{"compound": "amorphous SiO2 surface with an OH density of 4.1 nm⁻²", "system": "reaction Mo(MeCp)(CO)2(NO) → Mo(MeCp)(CO)(NO)* + CO (Mo(MeCp)(CO)2(NO) = dicarbonyl(methylcyclopentadienyl)(nitrosyl)molybdenum) at a full inhibitor layer of bis(dimethylamino)dimethylsilane (bound by SiMe2(NMe2)2 + H* → SiC4H12N* + C2H7N; 2.1 per nm²), less one molecule per cell,, lateral cell area 1.45 nm², under 10 Pa of gas", "method": "transition-state theory on optB88-vdW//r²SCAN+rVV10", "remark": "not checked against measurements; one patch of a glass that a learned potential made; the reference layer relaxed to a lower form; the slab has a lower form; with estimated vibrations", "log10 of the rate constant of the reaction from the adsorbed state in s⁻¹ (250 °C)": -7.4}
{"compound": "amorphous Al2O3 surface with an OH density of 7.2 nm⁻²", "system": "reaction MoCl5 → MoCl4* + Cl* at a full inhibitor layer of FC6H4NH2 (bound by FC6H4NH2 + OH* → C6H5NF* + H2O; 3.6 per nm²), less one molecule per cell,, lateral cell area 1.11 nm², under 10 Pa of gas", "method": "transition-state theory on rev-vdW-DF2//r²SCAN+rVV10", "remark": "not checked against measurements; an unconfirmed saddle; one patch of a glass that a learned potential made; the slab has a lower form; with estimated vibrations", "log10 of the rate constant of the reaction from the adsorbed state in s⁻¹ (400 °C)": 6.8}
{"compound": "amorphous HfO2 surface with an OH density of 6.7 nm⁻²", "system": "reaction HfCl4 → HfCl3* + Cl* at a full inhibitor layer of FC6H4NH2 (bound by FC6H4NH2 + OH* → C6H5NF* + H2O; 3.3 per nm²), less one molecule per cell,, lateral cell area 1.19 nm², under 10 Pa of gas", "method": "transition-state theory on rev-vdW-DF2//r²SCAN+rVV10", "remark": "not checked against measurements; one patch of a glass that a learned potential made; with estimated vibrations", "log10 of the rate constant of the reaction from the adsorbed state in s⁻¹ (250 °C)": 0.3}
{"compound": "amorphous MoO3, OH coverage 4.1 nm⁻² (native MoOx model)", "system": "reaction MoCl5 → MoCl4* + Cl* at a full inhibitor layer of butylphosphonic acid (bound by BuPO3H2 + OH* → PC4H10O3* + H2O; 3.4 per nm²), lateral cell area 1.46 nm², under 10 Pa of gas", "method": "transition-state theory on rev-vdW-DF2//r²SCAN+rVV10", "remark": "not checked against measurements; a lower path may exist; a structure isn't fully relaxed; from a constrained structure, not a true saddle; may be too low, as electrons probably enter the slab's coarsely sampled conduction band; one patch of a glass that a learned potential made; with estimated vibrations", "log10 of the rate constant of the reaction from the adsorbed state in s⁻¹ (400 °C)": 7.1}
{"compound": "clean W(110)", "system": "reaction SiH2(NEt2)2 → SiH(NEt2)2* + H* (SiH2(NEt2)2 = bis(diethylamino)silane) at a full inhibitor layer of butanethiol (bound by BuSH → C4H9S* + ½ H2; 6.1 per nm²), lateral cell area 1.48 nm², under 10 Pa of gas", "method": "transition-state theory on optB88-vdW//r²SCAN+rVV10", "remark": "not checked against measurements; from a constrained structure, not a true saddle; the inhibitors move aside, over an unknown barrier; with estimated vibrations", "log10 of the rate constant of the reaction from the adsorbed state in s⁻¹ (250 °C)": -77.9}
{"compound": "amorphous WO3 with 4.1 OH per nm² (a model of tungsten's native oxide), carrying the product of O-H* + RuCp2 → O-Ru(C5H5)* + CpH", "system": "reaction Ru(C5H5)* + H2 → RuH(C5H5)* + H* (with that H on an atom that held the fragment), lateral cell area 1.46 nm², under 10 Pa of gas", "method": "transition-state theory on HSE06-D3(BJ)//r²SCAN+rVV10", "remark": "not checked against measurements; one patch of a glass that a learned potential made; the path was followed in a higher electronic state; the precursor's own reaction is doubtful", "log10 of the rate constant of the reaction from the adsorbed state in s⁻¹ (250 °C)": -0.2}
{"compound": "CoSi2(111) terminating in a Si-Co-Si sandwich layer, without adsorbates", "system": "reaction [C5H14NSi]* + Ru(tmm)(CO)3 → [C5H14NSi]Ru(tmm)(CO)2* + CO (Ru(tmm)(CO)3 = tricarbonyl(trimethylenemethane)ruthenium) at a full inhibitor layer of (dimethylamino)trimethylsilane (bound by SiMe3(NMe2) → SiC5H14N* + H*; 2.7 per nm²), less one molecule per cell,, lateral cell area 1.10 nm², under 10 Pa of gas", "method": "transition-state theory on rev-vdW-DF2//r²SCAN+rVV10", "remark": "not checked against measurements; from a constrained structure, not a true saddle; with estimated vibrations", "log10 of the rate constant of the reaction from the adsorbed state in s⁻¹ (250 °C)": -16.9}
{"compound": "clean Cu(111)", "system": "reaction [C8H20NSi]* + Ru(EtCp)2 → EtCp* + [C8H20NSi]Ru(EtCp)* (Ru(EtCp)2 = bis(ethylcyclopentadienyl)ruthenium) at a full inhibitor layer of butyl(dimethylamino)dimethylsilane (bound by SiMe2(nBu)(NMe2) → SiC8H20N* + ½ H2; 1.3 per nm²), less one molecule per cell,, lateral cell area 1.48 nm², under 10 Pa of gas", "method": "transition-state theory on optB88-vdW//r²SCAN+rVV10", "remark": "not checked against measurements; from a constrained structure, not a true saddle; with estimated vibrations", "log10 of the rate constant of the reaction from the adsorbed state in s⁻¹ (250 °C)": -28.9}
{"compound": "amorphous Ta2O5 with 4.7 OH per nm²", "system": "reaction O-H* + Ru(EtCp)(dmpd) → O-Ru(dmpd)* + EtCpH (Ru(EtCp)(dmpd) = (2,4-dimethylpentadienyl)(ethylcyclopentadienyl)ruthenium), 1.27 nm² cell, gas at 10 Pa", "method": "transition-state theory on optB88-vdW//r²SCAN+rVV10", "remark": "r2SCAN+rVV10 missed its lab check on sticking probabilities; one patch of a glass that a learned potential made; the saddle may be that of another motion; the slab has a lower form", "log10 of the rate constant of the reaction from the adsorbed state in s⁻¹ (250 °C)": 0.1}
{"compound": "hydroxyl-covered hexagonal La2O3(0001) (OH coverage 10.0 nm⁻²)", "system": "reaction O-H* + MoO2Cl2 → O-MoOCl2(OH)*, lateral cell area 1.20 nm², under 10 Pa of gas", "method": "transition-state theory on ωB97M-V//r²SCAN+rVV10", "remark": "r2SCAN+rVV10 missed its lab check on sticking probabilities; a higher saddle may lie on the way; includes a surface proton's move; other bonds change too; the saddle may be that of another motion; the slab has a lower form; the surface has many forms, and lower ones may exist; with estimated vibrations", "log10 of the rate constant of the reaction from the adsorbed state in s⁻¹ (250 °C)": 4.3}
{"compound": "clean Ru(0001)", "system": "reaction [C4H9S]* + Si(OH)(OtBu)3 → OH* + [C4H9S]Si(OtBu)3 (Si(OH)(OtBu)3 = tris(tert-butoxy)(hydroxy)silane) at a full inhibitor layer of butanethiol (bound by BuSH → C4H9S* + ½ H2; 5.7 per nm²), less one molecule per cell,, lateral cell area 1.57 nm², under 10 Pa of gas", "method": "transition-state theory on optB88-vdW//r²SCAN+rVV10", "remark": "not checked against measurements; a surface atom is drawn up, over an unknown barrier; an inhibitor lifts off the surface, over an unknown barrier; from a constrained structure, not a true saddle; with estimated vibrations", "log10 of the rate constant of the reaction from the adsorbed state in s⁻¹ (250 °C)": -51.7}
{"compound": "hydroxyl-covered wurtzite ZnO(0001) (bridging OH coverage 5.6 nm⁻²)", "system": "reaction MoCl5 → MoCl4* + Cl* at a full inhibitor layer of aniline (bound by aniline + OH* → C6H6N* + H2O; 4.9 per nm²), lateral cell area 1.44 nm², under 10 Pa of gas", "method": "transition-state theory on HSE06-D3(BJ)//r²SCAN+rVV10", "remark": "not checked against measurements; a structure isn't fully relaxed; from a constrained structure, not a true saddle; the adsorbed precursor is ionized, so this holds only at about one per cell; the polar slab has an unscreened field; with estimated vibrations", "log10 of the rate constant of the reaction from the adsorbed state in s⁻¹ (400 °C)": -43.1}